Si3Ge (space group P-4m2) with 12.5% of the Ge atoms replaced by Sb (1.5×10²¹ cm⁻³), neutral dopants arranged periodically in an ordered alloy, fixed undoped r2SCAN cell, without spin-orbit interaction | r2SCAN (remark: not checked against measurements) | doped-to-undoped band velocity ratio at the Fermi surface, corrected for supercell band folding: 1.01 | band-unfolding weight on the Fermi surface: 98 % | Sb character of the band at the Fermi surface: 9.2 % | Fermi-surface band character from the original atom on the dopant site, before substitution: 4.4 %
(3-aminopropyl)triethoxysilane adsorbed on bare RuO2(110), coverage 0.85 per nm², reacted: split into SiC7H18NO2 (on O and Ru) and C2H5O (on Ru), 1 Si-O bond opened | r2SCAN+rVV10 (remark: this method missed its lab check; the slab's magnetism is unchecked; the slab's magnetism is probably much exaggerated; other products may be lower) | E_ads for reactive adsorption from the gas phase (negative if exothermic): -4.18 eV
tetragonal (P42/nmc) ZrO2 with Ba on 3.12% of the cation sites and compensating vacancies on 1.56% of the O sites, clamped to the polar phase's (001) plane at -3% biaxial strain, in its own lowest orientation, one quasi-random Zr31BaO63 cell | r2SCAN+rVV10 | average dynamical charge of Ba, Born (transverse): 2.86 e | average dynamical charge of Zr, Born (transverse): 5.43 e | average dynamical charge of O, Born (transverse): -2.72 e
gaseous Be(OH)2 | PBE0-D3(BJ) | distance from the central Be to the ligand O atom: 1.424 Å | q(Be) of the central atom, IAO: 1.67 e | QTAIM atomic charge q(Be) at the central atom: 1.74 e
ZrO2(-111) (monoclinic, hydroxylated, bridging OH at 4.5 nm⁻²), O atom (in C4H10O3P; bonded to P; accepting an H bond from O) of reacted BuPO3H2 (split into C4H10O3P (on Zr) and H (on O)), 0.75 nm⁻² coverage | r2SCAN on r2SCAN+rVV10 geometries (remark: other products may be lower) | net Bader charge of the oxygen atom in the ground state: -1.49 e | QTAIM charge of O in the presence of the core hole, including the hole's charge: -0.83 e | increase in the adsorbate's Bader electron population with the core hole (an overestimate of the charge transfer): 0.17
α-Al2O3, Sb_Al defect, charge +1, spin 1/2, about C3 symmetry, nucleus: O with 3 Al at 1.89 to 2.03 Å and 1 Sb at 2.11 Å, 2.11 Å from the atom with the most spin, mean of 3 alike | r2SCAN on HSE06 geometries (remark: this charge is never the stable one) | quadrupolar coupling constant χ of oxygen-17: 2.62 MHz | local spin population from Voronoi analysis: 0.044 electrons
gaseous AlHBr2, name: dibromohydridoaluminium | B2GP-PLYP-D3(BJ)//ωB97X-D3(BJ) | vertical ionisation energy (VIE): 10.78 eV | IP_ad: 10.29 eV
rutile TiO2 with 3 Ce for Ti in 8 formula units, one quasi-random cell, stress-free, space group C2, the ideal rutile cell's axes a ≤ b | r2SCAN+rVV10 (remark: not checked against measurements; the cell is polar, so this may be a frozen ferroelectric's response; undoped rutile TiO2 comes out much too soft; includes local shifts around the defects) | ionic polarization calculated from formal charges: 16.3 μC/cm2
gaseous AsMe2(iPr), name: isopropyldimethylarsine | ωB97M-V without VV10//ωB97X-D3(BJ) | electric dipole moment: 0.99 D
the gas-phase dissociative electron attachment e⁻ + PdOBr → PdO + Br⁻ | CCSD(T)//ωB97X-D3(BJ) (remark: not checked against measurements) | thermochemical reaction threshold ΔE(0 K): -0.64 eV
gas-phase dissociative ionization e⁻ + MoO2(NEtMe) → MoO2⁺ + NEtMe + 2 e⁻ | ωB97M-V//ωB97X-D3(BJ) (remark: not checked against measurements) | thermochemical reaction threshold ΔE(0 K): 12.46 eV
amorphous In-Ga oxide (In:Ga = 2:1), O atom (bonded to 2 In and 1 Ga; 3.81 Å from the defect) at interstitial H (charge -1; as a hydroxyl; nearest metals Ga at 2.4 Å, In at 2.6 Å, In at 2.6 Å, Ga at 2.8 Å and In at 2.9 Å) | r2SCAN (remark: such values missed their lab check; a learned potential made the glass; metals trap two of the electrons, and in HSE06 such forms are almost never as stable as charge +1) | C_Q(¹⁷O): 4.47 MHz | electric-field-gradient (EFG) asymmetry η: 0.27
Ni6Mo2P3 (Pmmn), DFT-r2SCAN optimised structure, a0 < c0 < b0 | r2SCAN | areal ballistic conductance for transport normal to the (001) plane: 0.320 ×10¹⁵ S/m² | areal ballistic conductance for transport normal to the (100) plane: 0.402 ×10¹⁵ S/m² | areal ballistic conductance for transport normal to the (010) plane: 0.287 ×10¹⁵ S/m² | areal ballistic conductance for transport normal to the (110) plane: 0.396 ×10¹⁵ S/m² | areal ballistic conductance for transport normal to the (101) plane: 0.387 ×10¹⁵ S/m² | areal ballistic conductance for transport normal to the (011) plane: 0.319 ×10¹⁵ S/m²
CH3N(CH2)CHCHN(CH2)CH3* dissociation to CH3N(CH2)CHCN(CH2)CH3* + H* on Ni-terminated δ-Ni2Si(100) (cell axes ordered b < a < c) | optB88-vdW//rev-vdW-DF2 (remark: the same calculation in rev-vdW-DF2 missed its lab check) | activation barrier relative to the adsorbed reactant: 1.39 eV
non-crystalline InGaZnO4, Zn atom (bonded to 4 O; 3.76 Å from the defect) at an O vacancy holding one H (charge +1; as H on metal; the missing O was bonded to 3 In and 1 Zn; nearest metals Zn at 1.8 Å, In at 2.1 Å, In at 2.4 Å, In at 2.5 Å and Ga at 3.6 Å) | HSE06 on r2SCAN geometries (remark: such values missed their lab check; a learned potential made the glass) | ⁶⁷Zn NMR quadrupolar coupling parameter C_Q: 18.6 MHz
Pt-alloyed Rh(111), with a top-layer Pt fraction of 0.25 | PBEsol (remark: the added element's arrangement is assumed) | work function: 5.4 eV